Calculations on one V atom on free-standing pristine monolayer GaS with rev-vdW-DF2 on r2SCAN+rVV10 geometries (remark: the same calculation in r2SCAN+rVV10 missed its lab check) yield a depth of the deepest binding site below the free-atom energy (positive if bound) of 2.49 eV and an ETS (through-sheet penetration, free atom = 0) of -1.10 eV. With r2SCAN+rVV10, we obtain for the etch step (*N)2TiF2 + H2O(g) → (*N)TiF2(OH) + *NH (H2O breaking the Ti-N back bond; once the site has reacted with 1 HF; Ti in place of the reacting Si atom; the site also has a dative bond to *NH2) on β-Si3N4(0001) with 6.0 NH2 and 6.0 NH per nm² (1.50 nm² cell) (remark: not checked against measurements) a reactant adsorption energy (negative if bound) of -0.54 eV and a product energy minus the sum of the isolated reactant energies of -0.33 eV. Calculations on the [Sc(OH)(H2O)5]2+ cation in aqueous media (octahedral, singlet) with B3LYP-D4/C-PCM with no outer waters yield a Sc–OH bond length of 1.872 angstrom, a shortest Sc–Ow bond distance of 2.169 angstrom and a longest Sc–water bond distance of 2.228 angstrom. With r2SCAN meta-GGA, we obtain for an O atom (bonded to 2 In and 1 Ga; 3.46 Å from the defect) at interstitial H (charge +1; as a hydroxyl; nearest metals Ga at 2.4 Å, In at 2.4 Å, Ga at 2.6 Å, Ga at 2.6 Å and In at 2.8 Å) in amorphous In-Ga-O with In:Ga = 2:1 (remark: not checked against measurements; a learned potential made the glass; includes a lasting rearrangement of the glass; without the cell's charged background, about 0.2 eV higher per unit of positive charge; with the core hole its sign may differ) an initial-state chemical shift of the O 1s binding energy from its mean in the defect-free film of -0.41 eV and an initial-state ΔBE(O 1s) vs. the same atom without the defect of 0.18 eV. Calculations on CH3NH adsorbed on Mo(111) with rev-vdW-DF2 yield a shortest N–Mo bond length between adsorbate and surface of 2.17 angstrom, a C-H bond length of the adsorbed species of 1.10 angstrom, a C-N bond length of the adsorbed species of 1.47 angstrom and a N-H bond length of the adsorbed species of 1.03 angstrom. Calculations on a surface O atom (bonded to 2 Ta, and to Ti of the adsorbate; 2.6 Å below the adsorbate-free surface's top heavy atom) beside the adsorbed product of the step O-H* + Ti(NMe2)4 → O-Ti(NMe2)3* + HNMe2 on a-Ta2O5 (4.7 OH/nm²) (coverage 0.79 per nm²) with r2SCAN on r2SCAN+rVV10 geometries (remark: one small patch, and a learned potential made the glass; the surface is metastable, as it has a lower form; the product may have lower forms) yield a ground-state Bader charge of O of -1.17 e and a Bader charge on O in the core-hole state, including the charge of the hole of -0.72 e. With HSE06 ΔSCF, we obtain for a Si atom (bonded to 3 N at 1.76 to 2.03 Å; 3.7 Å from the defect's centre; 5.4 Å into the amorphous Si3N4 from the interface) at an N vacancy (charge -3; 5.8 Å into the amorphous Si3N4 from the interface) in a stack of SiO2/Si3N4 (remark: atoms' shifts narrowly missed their lab check; one small model of the interface; atoms move off their sites; the frozen core made Si's shifts 12% too large in test molecules) a Si 2p binding energy shift relative to the average inside the defect-free amorphous Si3N4 of -2.89 eV. With DD-r2SCAN, we obtain for interstitial oxygen in monoclinic hafnia [P21/c, no. 14] (net spin 1 μB at charge -1 and 0 μB at charge -2) (remark: one charge is never the lowest (negative U); the host also self-traps holes; from an extrapolated curve; such barriers missed their lab check, and real ones can be far lower) a classical hole capture barrier at charge -2 from the configuration coordinate diagram of 0.19 eV. Calculations on gaseous MoMe6 (name: hexamethylmolybdenum) with binary-encounter-Bethe (BEB) theory on Hartree-Fock orbitals with an ωB97M-V threshold (remark: not checked against measurements; Hartree-Fock's electronic state may differ from DFT's) yield a total cross section for ionization by electron impact at 10 eV of 0.224 Å², a total cross section for ionization by electron impact at 12 eV of 0.949 Å², a total cross section for ionization by electron impact at 15 eV of 3.08 Å², a total cross section for ionization by electron impact at 20 eV of 8.62 Å², a total cross section for ionization by electron impact at 30 eV of 16.2 Å² and a total cross section for ionization by electron impact at 50 eV of 22.3 Å². With r2SCAN+rVV10, we obtain for the band of the Si-O stretch of OH bonded to Si (mixed with the motion of the slab's own bonds; Si-O stretch of O bonded to Hf and Si; one mode per cell) at the reacting site before the step O-H* + (O)2HfCl2* → (O)3HfCl* + HCl (earlier: HfCl4 binds at O-H and loses Cl as HCl, then the grafted group loses Cl as HCl to another O-H) on amorphous SiO2 with 4.1 OH per nm² (1.5 nm² cell) (remark: one small patch, and a learned potential made the glass) a mean length of the bonds involved in the stretch of 1.602 angstrom, a longitudinal Cartesian force constant between the bonded atoms of 30.9 eV/Å² and a relative contribution of the named vibration to the band of 43 %. Calculations on gaseous Al(N(CH3)2)2(MeCp) (10 Pa in 100 Pa of N2) with unimolecular rate theory on ωB97M(2)//PBE0-D3(BJ) (remark: the same calculation in ωB97M-V missed its lab check on main-group rates) yield an upper-limit log10 k_tot (k_tot in s⁻¹), single-step unimolecular dissociation, all channels, 100 °C of -12.3, an upper-limit log10 k_tot (k_tot in s⁻¹), single-step unimolecular dissociation, all channels, 200 °C of -6.2, an upper-limit log10 k_tot (k_tot in s⁻¹), single-step unimolecular dissociation, all channels, 300 °C of -1.9, an upper-limit log10 k_tot (k_tot in s⁻¹), single-step unimolecular dissociation, all channels, 400 °C of 0.6 and a lower bound on the temperature at which the total one-step unimolecular decomposition rate reaches 0.01 s⁻¹ of 295 °C. With PBE0-D3(BJ)//ωB97X-D3(BJ), we obtain for the gas-phase dissociative electron attachment e⁻ + 1-C4F8 → C2F5⁻ + C2F3 (parent molecule: octafluoro-1-butene) (remark: not checked against measurements) a 0 K thermochemical threshold energy of 2.74 eV. Calculations on the reaction Ru(PhEt)(chd)* → Ru(cyclo[CH2CHCHCHCHCH])(PhEt)* + H* on Ru(0001) precovered with 7.5 NH per nm² (1.59 nm² cell, PhEt: ethylbenzene, chd: 1,3-cyclohexadiene) with r2SCAN+rVV10//rev-vdW-DF2 (remark: the same calculation in rev-vdW-DF2 missed its lab check on clean surfaces' barriers; any barrier to entering the layer is left out) yield an apparent activation barrier, referenced to the gas-phase reactant of -0.49 eV. Calculations on the reactant complex of the gas-phase reaction Mo(CO)5 + cyclo[NHSiH2NHSiH2] → MoH(cyclo[NSiH2NHSiH2])(CO)5 (singlet; second reactant: a molecular model of a silazane ring of two Si; surface modeled: silicon nitride) with ωB97M-V//ωB97X-D3(BJ) (remark: not checked against measurements; a structure keeps a stray imaginary mode) yield a relative enthalpy at 298 K (vs. separated reactants) of -103.2 kJ/mol. With r2SCAN+rVV10, we obtain for SnS-structured monolayer GeSe (at +2% biaxial strain, relaxed from a polar start) (remark: not checked against measurements) a 2D stress σ along the armchair direction (σ > 0 for tension) of 0.67 N/m and a 2D stress σ along the zigzag direction (σ > 0 for tension) of 1.23 N/m. With HSE06 ΔSCF on r2SCAN+rVV10 geometries, we obtain for a surface Zn atom (bonded to 3 O, and to N of the adsorbate; 1.6 Å below the adsorbate-free surface's top heavy atom) beside reacted Ti(NMe2)4 (split into C6H18N3Ti (on O and Zn) and C2H6N (on Ga)) on clean amorphous InGaZnO4 surface (coverage 0.86 per nm²) (remark: its lab check passed, but had no case like this; one small patch, and a learned potential made the glass; other products may be lower) a Zn 2p3/2 relative binding energy (substrate line set to zero) of -0.06 eV. With G0W0@r2SCAN + r2SCAN+rVV10 relaxation energies, we obtain for a substitutional aluminum impurity at the molybdenum site in 3R-molybdenum disulphide (remark: a charge may not be stable; an unsure finite-size correction; not converged with the cell's size; not checked against measurements) a (2−/3−) defect level above the top of the valence band of 1.35 eV. With r2SCAN meta-GGA, we obtain for the hydrogen interstitial paired with a substitutional chlorine impurity at the oxygen site in alpha-aluminum oxide [R-3c, no. 167] (charge 0, C1 symmetry, local vibrational mode: the 3rd highest of 3, a bend or wag of H across its bonds to Al and Al) a harmonic vibrational wavenumber of 1324 cm⁻¹, a harmonic frequency calculated in the 80-atom host supercell with one k-point of 1339 cm⁻¹ and a harmonic wavenumber with deuterium substituted for the hydrogen atom of the defect of 975 cm⁻¹. Calculations on the reaction InCl(g) → InCl* (adsorption of a growth species) on clean GaP(001)-2×4 with mixed dimers (2.36 nm² cell) with r2SCAN+rVV10 (remark: its k-points omit Γ, so the gap may be too wide) yield a highest occupied level of the slab (before adsorption, relative to vacuum) of -4.89 eV, a lowest unoccupied level of the slab (before adsorption, relative to vacuum) of -3.42 eV, a highest occupied level of the slab (with the molecule adsorbed, relative to vacuum) of -4.97 eV and a lowest unoccupied level of the slab (with the molecule adsorbed, relative to vacuum) of -3.49 eV. With HSE06 hybrid DFT, we obtain for B-substituted wurtzite AlN (12.5% cation-site substitution) (stress-free, one quasi-random Al42B6N48 cell) (remark: the same calculation in r2SCAN+rVV10 missed its lab check) an ε∞,⊥ of 4.23 and an extraordinary component of the high-frequency dielectric tensor, E ∥ c of 4.40. Calculations on TS(NbF5 + Si2H6 → Nb(SiH3)F4 + SiH3F, gas-phase silylation) (singlet path) with ωB97X-D3(BJ) yield a length of the breaking Nb–F bond of 2.23 angstrom, a MBO(Nb–F) for the breaking bond of 0.25, an interatomic distance of the Si–Si bond undergoing cleavage of 2.53 angstrom, a Mayer bond order of the breaking Si-Si bond of 0.52, an incipient Nb–Si bond distance of 2.61 angstrom and a Mayer bond index for the forming Nb-Si bond of 0.74. With PBEsol + Landauer transport, we obtain for the bcc Mo(110) / 3 atomic planes of Ta-terminated rock-salt TaN(111) / CsCl-type NiAl(110) junction (listed from the bottom up, matched at 6:5:4 surface cells, strained by up to 3.6%, each crystal's close-packed rows turned from the last one's by 19° then 25°) (remark: the same calculation in r2SCAN missed its lab check on sharp joins of pure metals; an idealized interface) an areal resistance of 2.00 fΩ m², an average electron reflection coefficient, incident from the bottom Mo of 70.3 %, an average electron reflection probability on incidence from the upper NiAl of 67.6 % and a ballistic Landauer conductance per unit area of 0.3446 ×10¹⁵ S/m². Calculations on the gas-phase reaction NbO(OH)3⁻ → NbO(OH)2⁻ + OH with ωB97M-V//ωB97X-D3(BJ) (remark: not checked against measurements) yield a reaction energy for dissociation at 0 K of 4.33 eV. With RPBE, we obtain for a dangling bond of Si3≡Si• type near the Si(001)/HfSiO4 interface (0.5 Å into the Si from interface 2, the lower (001) face of Si against HfSiO4, total charge 0, reaction: Si• + H2 → Si-H + H) (remark: one path at one site in one model; the released atom ends up bonded, not free; an end point may not be fully relaxed; the same calculation in HSE06 missed its lab check) an energy of the initial state with respect to the neutral dangling bond plus free H2 of 0.31 eV and a reaction energy from isolated reactants to isolated products of 1.28 eV. With PBEsol + transition-state theory with r2SCAN vibrations, we obtain for interstitial silicon in palladium monosilicide [Pnma, no. 62] (remark: the same calculation in r2SCAN missed its lab check on diffusion in compounds; its lowest form is Si on Pd's site plus Pd interstitial) a lg D of the migrating defect in the [010] direction (b axis), D in cm² s⁻¹, 300 °C of -8.1. Calculations on a substitutional manganese impurity at the gallium site in β-gallium(III) oxide [C2/m, no. 12] (on the 4i site with 6 O neighbours at a mean 2.00 Å) with HSE06 hybrid DFT (remark: a charge may not be stable; the carriers may be the host's own; this method missed its lab check) yield a maximum stable charge state, q_max of 2 e. With DFT (PBEsol), we obtain for monoclinic (P21/c) ZrO2 with Si on 6.25% of the cation sites, with the dopants filling adjacent cation planes in turn, normal to the polar phase's b axis (stress-free, Zr30Si2O64 cell) (remark: not checked against measurements; the monoclinic phase is strongly distorted) an energy above the polar orthorhombic phase (Pca2_1) of -56.7 meV per formula unit. Calculations on gaseous IrCl(OH)⁻ (triplet, anion of: chloro(hydroxo)iridium) with ωB97M-V//ωB97X-D3(BJ) (remark: the singlet is spin-contaminated, so the true gap is probably about twice this) yield an electronic energy of the singlet state with respect to the triplet state of 0.36 eV. With ωB97M-V/SMD//B3LYP-D4 with no outer waters, we obtain for the aqueous-phase ligand exchange equilibrium [Ru(NH3)5(H2O)]³⁺ + NH3 ⇄ [Ru(NH3)6]³⁺ + H2O (remark: this method missed its lab check; the method's mean absolute error on like measurements is 8.1 log units) a log10 K_assoc at T = 25 °C of 7.6 and a standard Gibbs energy of reaction (ΔrG°) at 25 °C of -43.1 kJ/mol. With rev-vdW-DF2, we obtain for the dissociation step *CHC → *CH + *C on the (111) facet of Cu (remark: the saddle has no imaginary mode on a rigid slab) a transition-state C–C bond length for the bond being broken of 2.48 angstrom, a q_ads(TS), net Bader charge of -1.00 e and a ΔE_ZPE‡ for the forward reaction of -0.06 eV. Calculations on the fourth intermediate in the aqueous cleavage of the Si-N bond of Si(NH2)3-NHSiH3 (a cluster model of silicon nitride) by H2SO4 (3 further explicit waters, etchant at 1 mol/L, its parts already together, associative path; at this point: adduct) with B3LYP-D4/C-PCM yield a d(Si–N) for the bond to the leaving group of 1.777 angstrom. With optB88-vdW//rev-vdW-DF2, we obtain for B adlayer on the Pt(111) surface (1.29 nm² cell) (remark: the surface itself rearranges; may be far too high, as forms that rebuild the surface were set aside) a ΔEf per adsorbate at 7.0 nm^-2 vs. BH3(g) and H2(g), mean of -1.57 eV, a ΔEf per adsorbate at 9.3 nm^-2 vs. BH3(g) and H2(g), mean of -1.50 eV, a ΔEf per adsorbate at 14.8 nm^-2 vs. BH3(g) and H2(g), mean of -1.18 eV, a ΔEf per adsorbate at 21.8 nm^-2 vs. BH3(g) and H2(g), mean of -0.98 eV and a ΔEf per adsorbate at 23.3 nm^-2 vs. BH3(g) and H2(g), mean of -0.89 eV.